When Na3Ca3InP4 (space group P63mc) is calculated with r²SCAN, the incompressibility is 41 GPa.
We ran r²SCAN on Co3Pd (space group I4/mmm) and found that its incompressibility is 196 GPa.
We ran r²SCAN on Ca2Sc2Si2O (space group I4/mmm) and found that its incompressibility is 75 GPa.
When ScAg3Zn8 (space group P3m1) is calculated with r²SCAN, the incompressibility is 97 GPa.
When YScSn (space group P4/nmm) is calculated with r²SCAN, the incompressibility is 68 GPa.
When Y4ZnIn (space group P4/mmm) is calculated with r²SCAN, the incompressibility is 53 GPa.
When Tb(HCO2)3 (terbium formate) (space group R3m) is calculated with r²SCAN, the incompressibility is 93 GPa.
When PrRuGe (space group P4/nmm) is calculated with r²SCAN, the incompressibility is 84 GPa.
When SrMgAuGa2 (space group Imm2) is calculated with r²SCAN, the incompressibility is 61 GPa.
We ran r2SCAN+U on Ba2CaCuMn2F14 (space group C2/c) and found that its incompressibility is 60 GPa.
We ran r²SCAN on MgGa2S4 (magnesium thiogallate) (space group I-42m) and found that its incompressibility is 47 GPa.
We ran r2SCAN+rVV10 on C34H44 (space group P-1) and found that its incompressibility is 12 GPa.
When RhS2O6F2 (space group P-1) is calculated with r2SCAN+rVV10, the incompressibility is 24 GPa.
When Ba2Mg3Ag2 (space group C2/m) is calculated with r²SCAN, the incompressibility is 29 GPa.
We ran r²SCAN on SrO (space group P63/mmc) and found that its incompressibility is 90 GPa. In experiments on SrO (Fm-3m), the bulk modulus is 89.28 GPa (298 K, isothermal).
We ran r²SCAN on Mg4RuIrSn2 (space group P-6m2) and found that its incompressibility is 97 GPa.
When HfS2 (space group Fd-3m) is calculated with r²SCAN, the incompressibility is 48 GPa. Experimentally, HfS2 (P-3m1) has a bulk modulus of 31.9 GPa.
We ran r²SCAN on Sr2Ir3CuGa4 (space group P-4m2) and found that its incompressibility is 111 GPa.
When BiTeO4 (space group Cc) is calculated with r²SCAN, the incompressibility is 81 GPa.
When Ba4Fe2PtO10 (space group Cmce) is calculated with r2SCAN+U, the incompressibility is 102 GPa.
When NbCrP (space group P-62m) is calculated with r²SCAN, the incompressibility is 193 GPa.
When LaHfF7 (space group P21) is calculated with r²SCAN, the incompressibility is 43 GPa.
When C15H15NO2 (space group P-1) is calculated with r2SCAN+rVV10, the incompressibility is 13 GPa.
We ran r²SCAN on CuGePS (space group R3m) and found that its incompressibility is 86 GPa.
We ran r²SCAN on NiCu (space group P-3m1) and found that its incompressibility is 187 GPa.
We ran r²SCAN on CaMg2In5 (space group I4/mmm) and found that its incompressibility is 44 GPa.
When BiInO2 (space group P63/mmc) is calculated with r²SCAN, the incompressibility is 126 GPa.
When Mg6In2Al (space group P-62m) is calculated with r²SCAN, the incompressibility is 48 GPa.
When Mo5Pt3 (space group Cmmm) is calculated with r²SCAN, the incompressibility is 288 GPa.
We ran r²SCAN on Mo2Ru6B (space group Fm-3m) and found that its incompressibility is 304 GPa.
We ran r²SCAN on Cu6InGe (space group Pmm2) and found that its incompressibility is 134 GPa.
We ran r2SCAN+rVV10 on Y5PtBi2 (space group Pnma) and found that its incompressibility is 64 GPa.